Calculated properties

Mg4BaGe3 [P4/mmm, tetragonal], neutral magnesium on the germanium site (Mg_Ge) (8-fold site), 32-site supercell, all Δμ = 0 relative to the elemental phases; r2SCAN meta-GGA; defect formation enthalpy ΔH_f 2.51 eV
PdRh2Y5 [Fmmm, orthorhombic], neutral palladium monovacancy (V_Pd), 32-site supercell, all Δμ = 0 relative to the elemental phases; r2SCAN meta-GGA; defect formation enthalpy ΔH_f 2.61 eV
SnPtRuSc [I-4m2, tetragonal], neutral platinum on the tin site (Pt_Sn), 32-site supercell, all Δμ = 0 relative to the elemental phases; HSE06 hybrid DFT (remark: doubtful: it includes the strain energy of another functional's geometry); defect formation enthalpy ΔH_f 1.02 eV
Ni2TiSi6 [P-3m1, trigonal], neutral silicon monovacancy (V_Si) (next to 1 Ni, 3 Si and 3 Ti), 36-site supercell, all Δμ = 0 relative to the elemental phases; r2SCAN meta-GGA; defect formation enthalpy ΔH_f 1.07 eV
BiCa2As [P4/mmm, tetragonal], neutral bismuth monovacancy (V_Bi), 32-site supercell, all Δμ = 0 relative to the elemental phases; r2SCAN+rVV10; defect formation enthalpy ΔH_f 1.23 eV
Cu2SrSe2 [P-3m1, trigonal], neutral strontium monovacancy (V_Sr), 45-site supercell, all Δμ = 0 relative to the elemental phases; PBEsol+D3(BJ) (remark: doubtful: it includes the strain energy of another functional's geometry); defect formation enthalpy ΔH_f 4.55 eV
SnPd5Se [P4/mmm, tetragonal], neutral palladium monovacancy (V_Pd) (11-fold site), 28-site supercell, all Δμ = 0 relative to the elemental phases; PET-OMat-S (machine-learned potential); defect formation enthalpy ΔH_f 0.52 eV
Ir5Ge7 [I4mm, tetragonal], neutral iridium on the germanium site (Ir_Ge) (5-fold site), supercell size: 36 atoms, chemical potential limit: Ge-rich; GGA-PBEsol; defect formation enthalpy ΔH_f 4.09 eV
dinickel diphosphate [C2/m, monoclinic], neutral oxygen monovacancy (V_O) (site 3 of 3), 33-site supercell, all Δμ = 0 relative to the elemental phases; HSE06 hybrid DFT (remark: not the ground state); defect formation enthalpy ΔH_f 4.27 eV
WTa2CN2 [P1, triclinic], neutral tungsten monovacancy (V_W), 36-site supercell, all Δμ = 0 relative to the elemental phases; GGA-PBEsol; defect formation enthalpy ΔH_f 4.03 eV
Ni4RhSc [F-43m, cubic], neutral scandium monovacancy (V_Sc), 24-site supercell, all Δμ = 0 relative to the elemental phases; r2SCAN meta-GGA; defect formation enthalpy ΔH_f 4.97 eV
AlCa3Na3P4 [P63mc, hexagonal], neutral phosphorus on the aluminum site (P_Al), 44-site supercell, all Δμ = 0 relative to the elemental phases; MACE-MPA-0 (machine-learned potential); defect formation enthalpy ΔH_f 1.76 eV
Cr4TaSc [F-43m, cubic], neutral chromium monovacancy (V_Cr), 24-site supercell, all Δμ = 0 relative to the elemental phases; TPSS (remark: doubtful: it includes the strain energy of another functional's geometry); defect formation enthalpy ΔH_f 3.69 eV
ScCu9In2 [C2/m], neutral H interstitial, 36-atom cell, from the pure elements; r2SCAN+rVV10+SOC (remark: doubtful: it includes the strain energy of another functional's geometry); defect formation enthalpy ΔH_f 0.07 eV
TiNbRu6 [P4/mmm], neutral Ru-on-Nb antisite, 32-atom cell, from the pure elements; r2SCAN meta-GGA; defect formation enthalpy ΔH_f 1.05 eV
Au2Co3Ta2 [R-3m, rhombohedral], neutral gold monovacancy (V_Au), 28-site supercell, all Δμ = 0 relative to the elemental phases; r2SCAN+rVV10 (remark: doubtful: it includes the strain energy of another functional's geometry); defect formation enthalpy ΔH_f 0.70 eV
MgZnO2 [C222], neutral Mg vacancy (site 2 of 2), 24-atom cell, from the pure elements; r2SCAN meta-GGA; defect formation enthalpy ΔH_f 8.54 eV
ZrPdAs [P31m], neutral As-on-Pd antisite, 27-atom cell, from the pure elements; PET-OMat-S (machine-learned potential); defect formation enthalpy ΔH_f 1.53 eV
SnZnCa2 [P4/mmm, tetragonal], neutral calcium monovacancy (V_Ca), 32-site supercell, all Δμ = 0 relative to the elemental phases; vdW-DF2 (remark: doubtful: it includes the strain energy of another functional's geometry); defect formation enthalpy ΔH_f 2.01 eV
ordered In0.375Ga0.125Al0.5As [Pm, monoclinic], neutral aluminum monovacancy (V_Al) (site 1 of 4), 32-site supercell, all Δμ = 0 relative to the elemental phases; GAM (remark: doubtful: it includes the strain energy of another functional's geometry); defect formation enthalpy ΔH_f 2.05 eV
ZnCs2F5 [P4/mmm, tetragonal], neutral fluorine monovacancy (V_F) (6-fold site), 32-site supercell, all Δμ = 0 relative to the elemental phases; PET-MAD-S 1.6 (machine-learned potential); defect formation enthalpy ΔH_f 0.80 eV
aluminum orthoniobate [P2/c, monoclinic], neutral oxygen monovacancy (V_O) (next to 2 Al and 1 Nb), 48-site supercell, all Δμ = 0 relative to the elemental phases; DFT-LDA (remark: doubtful: it includes the strain energy of another functional's geometry); defect formation enthalpy ΔH_f 6.14 eV
ordered Ga0.5Al0.5Sb [C222, orthorhombic], neutral antimony monovacancy (V_Sb) (site 2 of 2), 24-site supercell, all Δμ = 0 relative to the elemental phases; GGA-PBEsol; defect formation enthalpy ΔH_f 2.95 eV
AlIn6P3As4 [Cm, monoclinic], neutral indium monovacancy (V_In) (site 4 of 6), 42-site supercell, all Δμ = 0 relative to the elemental phases; HSE06 hybrid DFT (remark: doubtful: it includes the strain energy of another functional's geometry); defect formation enthalpy ΔH_f 1.78 eV